First-principles data

compound & system & theory & remark & result \\
\hline
Si(111), with one OH on each top Si atom & surface Si atom (bonded to O and 2 Si, and to O of the adsorbate; 1.4 Å below the adsorbate-free surface's top heavy atom) beside reacted MoO2Cl2 (split into Cl2MoO (on O) and O (on Si)), coverage 0.87 per nm² & r2SCAN ΔSCF on r2SCAN+rVV10 geometries & its lab check passed, but had no case like this; an idealized termination; other products may be lower & Si 2p3/2 binding energy (referenced to the vacuum level of the adsorbate-free surface, calibrated to one measured line) 105.12 eV; silicon 2p3/2 core-electron binding energy shift (ΔCEBE) from the same level in the substrate 1.50 eV; Si 2p3/2 core-level shift excluding final-state screening, relative to the same line of the substrate 0.81 eV; screening component of the substrate-referenced silicon 2p3/2 binding-energy shift 0.69 eV \\
α-cristobalite SiO$_{2}$(101) surface with 2.4 OSi(CH3)3 and 2.4 OH groups per nm² & surface Si atom (bonded to O and 2 C, and to O of the adsorbate; 1.4 Å below the adsorbate-free surface's top heavy atom) beside reacted SO2 (turned into CH3O2S (with CH3 from the slab, on Si)), areal coverage of 0.61 per square nanometer & r2SCAN ΔSCF on r2SCAN+rVV10 geometries & its lab check passed, but had no case like this; one of several forms of this termination; other products may be lower & Si 2p3/2 binding energy (referenced to the vacuum level of the adsorbate-free surface, calibrated to one measured line) 106.46 eV; silicon 2p3/2 core-electron binding energy shift (ΔCEBE) from the same level in the substrate -1.39 eV; Si 2p3/2 core-level shift excluding final-state screening, relative to the same line of the substrate -1.15 eV; screening component of the substrate-referenced silicon 2p3/2 binding-energy shift -0.24 eV \\
bare β-Si3N4(0001) & surface Si atom (bonded to 3 N, and to Mo of the adsorbate; 0.1 Å below the adsorbate-free surface's top heavy atom) beside intact adsorbed Mo(CO)6, coverage 0.67 per nm² & r2SCAN ΔSCF on r2SCAN+rVV10 geometries & its lab check passed, but had no case like this; the surface is metastable, as it has a lower form; at best metastable, as a reacted form is lower & Si 2p3/2 binding energy (referenced to the vacuum level of the adsorbate-free surface, calibrated to one measured line) 107.11 eV; silicon 2p3/2 core-electron binding energy shift (ΔCEBE) from the same level in the substrate 0.31 eV; Si 2p3/2 core-level shift excluding final-state screening, relative to the same line of the substrate 0.83 eV; screening component of the substrate-referenced silicon 2p3/2 binding-energy shift -0.52 eV \\
Si$_{0.5}$Ge$_{0.5}$(100)-(2×1) with the dangling bond of every dimer atom saturated by one Cl & surface Si atom (bonded to 3 Ge, and to O of the adsorbate; 3.2 Å below the adsorbate-free surface's top heavy atom) beside reacted O2 (split into 2 × O (on Si)), areal coverage of 0.82 per square nanometer & r2SCAN ΔSCF on r2SCAN+rVV10 geometries & one random arrangement of the alloy; other products may be lower & Si 2p3/2 binding energy (referenced to the vacuum level of the adsorbate-free surface, calibrated to one measured line) 106.01 eV; silicon 2p3/2 core-electron binding energy shift (ΔCEBE) from the same level in the substrate 0.70 eV; Si 2p3/2 core-level shift excluding final-state screening, relative to the same line of the substrate 0.42 eV; screening component of the substrate-referenced silicon 2p3/2 binding-energy shift 0.28 eV \\
uncovered (110) face of tantalum & Si atom (in H2Si2; bonded to H and Si, and to 4 Ta of the surface; one of 2 alike) of reacted Si2H6 (split into H2Si2 (on Ta) and 4 × H (on Ta)), areal coverage of 0.81 per square nanometer & PBEsol ΔSCF on r2SCAN+rVV10 geometries & its lab check passed, but had no case like this; other products may be lower & Si 2p3/2 core-level binding energy (CLBE, Fermi-level reference, aligned to one measured peak) 98.91 eV \\
clean (001) face of TiSi$_{2}$ in the C54 structure & surface Si atom (bonded to Si and 4 Ti, and to Hf of the adsorbate; level with the adsorbate-free surface's top heavy atom; one of 2 alike) beside intact adsorbed Hf(NEtMe)4, areal coverage of 0.64 per square nanometer & r2SCAN ΔSCF on r2SCAN+rVV10 geometries & its lab check passed, but had no case like this; the thin slab distorts; the surface is metastable, as it has a lower form & Si 2p3/2 core-level binding energy (CLBE, Fermi-level reference, aligned to one measured peak) 98.93 eV; silicon 2p3/2 core-electron binding energy shift (ΔCEBE) from the same level in the substrate -0.05 eV; Si 2p3/2 core-level shift excluding final-state screening, relative to the same line of the substrate 0.07 eV; screening component of the substrate-referenced silicon 2p3/2 binding-energy shift -0.12 eV \\
bare Ge(100), with buckled dimers (p(2×2)) & Si atom (in Cl3Si; bonded to 3 Cl, and to Ge of the surface; one of 2 alike) of the adsorbed product of the step Si2Cl6 → SiCl3* + SiCl3* (SiCl3 = trichlorosilyl), coverage 0.78 per nm² & HSE06 ΔSCF on r2SCAN+rVV10 geometries & its lab check passed, but had no case like this; the product may have lower forms & Si 2p3/2 binding energy (referenced to the vacuum level of the adsorbate-free surface, calibrated to one measured line) 107.00 eV \\
monoclinic ZrO$_{2}$($\bar{1}$11) hydroxylated to 4.5 bridged OH groups/nm² & Si atom (bonded to 3 H and Si, and to 2 O of the surface) of intact adsorbed Si2H6, areal coverage of 0.75 per square nanometer & HSE06 ΔSCF on r2SCAN+rVV10 geometries & its lab check passed, but had no case like this; a bond of the surface opens & Si 2p3/2 binding energy (referenced to the vacuum level of the adsorbate-free surface, calibrated to one measured line) 105.05 eV \\
clean Cu$_{2}$O(111) & Si atom (bonded to N and 3 C) of intact adsorbed SiMe3(NMe2), areal coverage of 0.81 per square nanometer & PBEsol ΔSCF on r2SCAN+rVV10 geometries & its lab check passed, but had no case like this; another termination may be more stable; the surface is metastable, as it has a lower form & Si 2p3/2 binding energy (referenced to the vacuum level of the adsorbate-free surface, calibrated to one measured line) 106.26 eV \\
clean cubic TaN(100) in a distorted geometry & Si atom (bonded to H and 3 Cl, and to Ta of the surface) of intact adsorbed SiHCl3, areal coverage of 0.65 per square nanometer & PBEsol ΔSCF on r2SCAN+rVV10 geometries & its lab check passed, but had no case like this; the thin slab distorts; the surface is metastable, as it has a lower form; partly dissociated, with a bond stretched by over 18%; the slab is probably too thin, so it may be 0.4 eV off; at best metastable, as a reacted form is lower & Si 2p3/2 core-level binding energy (CLBE, Fermi-level reference, aligned to one measured peak) 101.25 eV \\
bare 4H-SiC(11$\bar{2}$0) & surface Si atom (bonded to 3 C, and to O of the adsorbate; level with the adsorbate-free surface's top heavy atom) beside reacted MeOH (split into CH3O (on Si) and H (on C)), areal coverage of 0.93 per square nanometer & HSE06 ΔSCF on r2SCAN+rVV10 geometries & other products may be lower & Si 2p3/2 binding energy (referenced to the vacuum level of the adsorbate-free surface, calibrated to one measured line) 105.37 eV; silicon 2p3/2 core-electron binding energy shift (ΔCEBE) from the same level in the substrate -0.20 eV \\
adsorbate-free CoSi$_{2}$(111) cut to expose an intact Si-Co-Si sandwich layer & surface Si atom (bonded to 3 Co and 2 Si, and to Cl of the adsorbate; level with the adsorbate-free surface's top heavy atom) beside reacted SnCl4 (split into Cl2Sn (on Co and Si) and 2 × Cl (on Co and Si)), areal coverage of 0.91 per square nanometer & r2SCAN ΔSCF on r2SCAN+rVV10 geometries & its lab check passed, but had no case like this; other products may be lower & Si 2p3/2 core-level binding energy (CLBE, Fermi-level reference, aligned to one measured peak) 99.68 eV; silicon 2p3/2 core-electron binding energy shift (ΔCEBE) from the same level in the substrate 0.29 eV; Si 2p3/2 core-level shift excluding final-state screening, relative to the same line of the substrate 0.34 eV; screening component of the substrate-referenced silicon 2p3/2 binding-energy shift -0.05 eV \\